| Formula | Symmetry | Case | Functional | Cleavage energy [J/m²] |
|---|---|---|---|---|
| NbS2F2 | P-1 | free-standing 2D crystal, 1-layer | r²SCAN+D3(BJ)-ATM+SOC | 0.23 |
| Bi4Sb2Se4Te5 | Cm | free-standing 2D crystal, 2-layer-thick film | SevenNet-0+D3(BJ) (machine-learned potential) | 0.41 |
| HfTeHI | R3m | free-standing 2D crystal, 3-layer-thick film | rVV10 | 0.53 |
| Sn2ZrF8 | C2/m | free-standing 2D crystal, 2-layer-thick film | rVV10 | 0.33 |